compound	system	theory	remark	result
clean Ag(111)	ordered monolayer of the thiol C11H24OS (R-SH → RS* + ½ H2, R = 11-hydroxyundecyl), coverage 3.97 molecules nm⁻², 2 per surface cell	optB88-vdW on rev-vdW-DF2 geometries	not checked against measurements; without the metal adatoms that real thiolates bind	grafting energy per molecule from the vapour onto the ungrafted surface (favourable when negative) -2.03 eV
clean W(110)	ordered monolayer of the carboxylic acid C12H22O2 (R-COOH → RCOO* + ½ H2, R = undec-10-enyl), coverage 4.04 molecules nm⁻², 2 per surface cell	BEEF-vdW on rev-vdW-DF2 geometries	not checked against measurements; a carboxylate has bent over, and binds through its carbon too	grafting energy per molecule from the vapour onto the ungrafted surface (favourable when negative) -2.44 eV
clean Pt(111)	ordered monolayer of the carboxylic acid C13H10O2 (R-COOH → RCOO* + ½ H2, R = biphenyl-4-yl), coverage 5 molecules nm⁻², 2 per surface cell	optB88-vdW on rev-vdW-DF2 geometries	not checked against measurements	grafting energy per molecule from the vapour onto the ungrafted surface (favourable when negative) -1.24 eV
clean Ta(110)	ordered monolayer of the alcohol C12H26O (R-OH → RO* + ½ H2, R = dodecyl), coverage 4.35 molecules nm⁻², 1 per surface cell	BEEF-vdW on rev-vdW-DF2 geometries	not checked against measurements	grafting energy per molecule from the vapour onto the ungrafted surface (favourable when negative) -2.73 eV; bare-substrate work function 5.01 eV
4H-SiC(0001), with one OH on each top Si atom	ordered monolayer of the aminosilane C15H33NSi (O-H* + R-SiMe2(NMe2) → O-SiMe2R* + HNMe2, R = undec-10-enyl), 2.44 molecules per nm², 1 per cell	optB88-vdW on rev-vdW-DF2 geometries	not checked against measurements; on the hexagonally stacked one of this polytype's two terraces	grafting energy per molecule from the vapour onto the ungrafted surface (favourable when negative) -1.25 eV
bare monoclinic ZrO2(-111)	ordered monolayer of the carboxylic acid C13H10O2 (R-COOH → RCOO* + H*, R = biphenyl-4-yl, H* on a surface anion), 2.25 molecules per nm², 1 per cell	optB88-vdW on rev-vdW-DF2 geometries	not checked against measurements	grafting energy per molecule from the vapour onto the ungrafted surface (favourable when negative) -3.21 eV
pristine α-Al2O3(0001)	ordered monolayer of the phosphonic acid C7H9O3P (R-PO(OH)2 → RPO3H* + H*, R = benzyl, H* on a surface anion), coverage 2.56 molecules nm⁻², 1 per surface cell	rev-vdW-DF2	not checked against measurements; protons moved, so the layer isn't quite the equation's product; includes a rearrangement of the surface	grafting energy per molecule from the vapour onto the ungrafted surface (favourable when negative) -4.71 eV; area-normalised energy of reaction between the uncoated substrate and the vapour (negative when exothermic) -12.0 eV/nm²
clean rutile TiO2 (110) surface	ordered monolayer of the phosphonic acid C2H7O3P (R-PO(OH)2 → RPO3H* + H*, R = ethyl, H* on a surface anion), coverage 3.49 molecules nm⁻², 2 per surface cell	BEEF-vdW on rev-vdW-DF2 geometries	not checked against measurements; sensitive to the slab's thickness; protons moved, so the layer isn't quite the equation's product	grafting energy per molecule from the vapour onto the ungrafted surface (favourable when negative) -1.78 eV
Si(111), with one OH on each top Si atom	ordered monolayer of the aminosilane C8H21NSi (O-H* + R-SiMe2(NMe2) → O-SiMe2R* + HNMe2, R = butyl), coverage 2.23 molecules nm⁻², 2 per surface cell	rev-vdW-DF2	not checked against measurements	grafting energy per molecule from the vapour onto the ungrafted surface (favourable when negative) -1.05 eV; area-normalised energy of reaction between the uncoated substrate and the vapour (negative when exothermic) -2.3 eV/nm²
clean Au(111)	ordered monolayer of the thiol C11H22S (R-SH → RS* + ½ H2, R = undec-10-enyl), coverage 4.58 molecules nm⁻², 1 per surface cell	BEEF-vdW on rev-vdW-DF2 geometries	not checked against measurements; without the metal adatoms that real thiolates bind; without the herringbone reconstruction	grafting energy per molecule from the vapour onto the ungrafted surface (favourable when negative) -0.75 eV
clean Ir(111)	ordered monolayer of the carboxylic acid C12H24O3 (R-COOH → RCOO* + ½ H2, R = 11-hydroxyundecyl), coverage 5.24 molecules nm⁻², 1 per surface cell	r2SCAN+rVV10 on rev-vdW-DF2 geometries	not checked against measurements; a thicker slab probably binds a little more strongly	grafting energy per molecule from the vapour onto the ungrafted surface (favourable when negative) -1.81 eV
clean Al(111)	ordered monolayer of the sulfonic acid C10H5F17O3S (R-SO3H → RSO3* + ½ H2, R = 1H,1H,2H,2H-perfluorodecyl), coverage 2.42 molecules nm⁻², 1 per surface cell	r2SCAN+rVV10 on rev-vdW-DF2 geometries	not checked against measurements; a thicker slab binds a little more weakly	grafting energy per molecule from the vapour onto the ungrafted surface (favourable when negative) -2.76 eV